{"formula": "Ge(111), with one H on each top Ge atom", "case": "etch step (*Ge)SiI3 + H2O(g) → *GeH + SiI3(OH)(g) (H2O breaking the last Si-Ge back bond), 1.25 nm² cell", "xc": "HSE06-D3(BJ)//r2SCAN+rVV10", "remark": "its k-points omit Γ, so the gap may be too wide", "lowest unoccupied eigenvalue of the reacted slab, referenced to the vacuum level, with no gas-phase products present [eV]": -3.05}